HSE06 run on (110)-oriented Ta2AuAl surface (P4mm), 6.0 Å film finished: work function Φ = 4.56 eV
r²SCAN+SOC run on InAlPSb (P3m1), neutral Al interstitial, 36-atom cell finished: average DOS within approximately ±0.4 eV of the Fermi level = 0.209 states/eV per atom
r²SCAN+D3(BJ) run on Hf3Ta2S6Se4 (Cm) finished: mean atomic volume = 22.2 Å3/atom
B3LYP run on In2Al5GaTe2Se2S4 (Cm) finished: calculated E_gap = 1.51 eV